[r2SCAN+rVV10] H-covered Si(001)-2×1, strained by +3.0% in its plane, reaction Ge (second layer) + Si (top layer) → Ge (top layer) + Si (second layer) (direct exchange between the top two layers; the two bonded atoms swap places directly, with no adatom or vacancy to help), 2.51 nm² cell: zero-point correction to the activation barrier = -0.14 eV, zero-point correction to the reaction energy = -0.01 eV
[r2SCAN+rVV10] H-covered Si(001)-(2×1) with rebonded SB step edges, apart from the reacting sites, reaction GeH4(g) → GeH3* + H* (dissociative adsorption) at the two atoms of the upper terrace's last dimer (bare Si and bare Si), surface cell area 4.73 nm²: zero-point correction to the activation barrier (from the adsorbed state) = -0.02 eV, zero-point correction to the transition-state energy (relative to the separated reactants) = 0.00 eV, zero-point correction to the adsorption energy before reaction = 0.02 eV, zero-point correction to the reaction energy (from the separated reactants to the product) = 0.05 eV
[r2SCAN+rVV10] α-cristobalite SiO2(101) with 4.9 single Si-OH groups per nm², reaction O-SiH2I* + NH3 → O-SiH2(NH2)* + HI (co-reactant's ligand exchange; following O-H* + SiH2I2 → O-SiH2I* + HI; the grafted Si is bonded to one O of the surface), surface cell area 1.63 nm² (remark: the saddle covers only part of the step): zero-point correction to the activation barrier (from the adsorbed state) = 0.07 eV, zero-point correction to the transition-state energy (relative to the separated reactants) = 0.17 eV